Simulation summary

1. amorphous In-Ga-Zn-O (In:Ga:Zn = 4:1:1), O atom (bonded to 4 In; 2.99 Å from the defect) at interstitial H (charge -1; as H on metal; nearest metals In at 1.8 Å, In at 2.1 Å, Zn at 3.0 Å, In at 3.1 Å and In at 3.4 Å): LAK on r2SCAN geometries (remark: such values missed their lab check; a learned potential made the glass; usually not the lowest form at this charge) electric quadrupole coupling constant C_Q of the O-17 nucleus 2.38 MHz
2. shorted FeCAP made of (001)-oriented Pca21 Hf0.5Zr0.5O2 and (111)-oriented, titanium-terminated TiN electrodes, 8 cation planes thick, ordered alloy, rock-salt TiN strained to fit the film, single domain, polarization counted from cubic fluorite, with Ge in place of all the outermost cations at its top interface, polarized toward the top interface, at the interface that the polarization points away from: r2SCAN+rVV10 (remark: not checked against measurements; an interface reacted) areal density of contacts between hafnium in the film and titanium in the electrode 12.6 per nm², shortest contact distance between film Hf and electrode Ti atoms 2.96 angstrom, average Hf–Ti contact length (Hf in the film, Ti in the electrode) 3.41 angstrom
3. SiO2 on Si0.5Ge0.5(001) coherently strained to Si, Si dangling bond (backed by two Si and one Ge, a centre of the Pb family) near the interface, 0.9 Å into the Si0.5Ge0.5 from interface 1, total charge 0, reaction: Si• + HF → Si-F + H: HSE06 hybrid DFT (remark: one path at one site in one model; the released atom ends up bonded, not free; an end point may not be fully relaxed; more than one step, with one saddle converged; the path dips below its end; not checked against measurements) ETS − EFS 1.36 eV
4. Sn_3 on O-terminated TiN(111), O filling every site of the next N layer, unreacted with the surface: r2SCAN+rVV10 (remark: this method missed its lab check; an idealized termination) E_upright/heaped − E_flat 1.07 eV
5. NbB2 in P6/mmm, Au migration by the vacancy mechanism, on Nb's site, paired with a vacancy of Nb: r2SCAN meta-GGA Bader charge of Au in the lowest-energy configuration -0.35 e, Au magnetic moment in the lowest-energy configuration 0 μB, relaxation volume in the lowest-energy state 2.3 Å3, minimum Au-B distance in the ground state 2.09 angstrom
6. hexagonal 2H-MoS2 (P63/mmc) with Mo sites 4.17% occupied by Ti (7.7×10²⁰ dopants/cm³), bulk layered host at its undoped r2SCAN+rVV10 lattice constants, regularly spaced neutral dopants, without spin-orbit effects: LAK on r2SCAN+rVV10 geometries (remark: not checked against measurements; its carriers just fill a band of the ordered array, and might be free in a random alloy) separation of the K conduction valley above the conduction band edge in the pristine host 0.039 eV, shift on doping of the K conduction valley relative to the conduction band minimum 0.010 eV
7. reaction of adsorbed Ni(CH2CHCH2) with adsorbed O to give adsorbed Ni and adsorbed CH2CHCH2O on the (111) surface of nickel: harmonic transition-state theory on RPBE//rev-vdW-DF2 (remark: only an estimate, as no saddle converged) base-10 logarithm of the per-site forward rate constant in s⁻¹ at 200 °C and unit coverages -8.4, base-10 logarithm of the per-site forward rate constant in s⁻¹ at 300 °C and unit coverages -4.8, base-10 logarithm of the per-site forward rate constant in s⁻¹ at 400 °C and unit coverages -2.3, 300 °C reverse rate constant per site at unit coverages, log10(k/s⁻¹) 7.5
8. gas-phase dissociative ionization e⁻ + SeMePh → SePh + CH3⁺ + 2 e⁻: PBE0-D3(BJ)//ωB97X-D3(BJ) (remark: not checked against measurements) thermochemical threshold Eth(0 K) 12.46 eV
9. HfO2 (polar orthorhombic, No. 29) doped with La and P on 3.12% and 3.12% of the cation sites respectively, zero stress, single Hf30LaPO64 SQS, homogeneous polarization switching via the tetragonal phase: HSE06 on r2SCAN+rVV10 geometries (remark: not checked against measurements; the tetragonal structure is distorted) polarisation switching barrier 34.1 meV per formula unit
10. OH-terminated amorphous SiO2 (4.1 OH nm⁻²), band of the umbrella of CH3 bonded to N (2 modes per cell) at the reacting site before the step O-H* + (O)2Hf(NEtMe)2* → (O)3Hf(NEtMe)* + HNEtMe (earlier: Hf(NEtMe)4 binds at O-H and loses NEtMe as HNEtMe, then the grafted group loses NEtMe as HNEtMe to another O-H), slab model with a cell area of 1.5 nm²: DFT (PBEsol) (remark: such values missed their lab check in r2SCAN+rVV10; one small patch, and a learned potential made the glass) harmonic freq. (intensity-weighted avg.) 1374 cm-1
11. B-niobium(V) oxide, Sn substitutional on Nb: DD-RSH-CAM Sn displacement from the ideal lattice site, charge state +1 0.17 angstrom
12. a Ga dangling bond (backed by three N) with added H near the interface of SiO2 on the polar faces of GaN, 0.6 Å into the GaN from interface 1, the Ga face, (0001), of GaN against SiO2: HSE06 hybrid DFT (remark: one site in one model; a lower structure may be missing; not checked against measurements) passivation reaction energy relative to H2 molecules, with the Fermi level at GaN midgap (negative if exothermic) 0.30 eV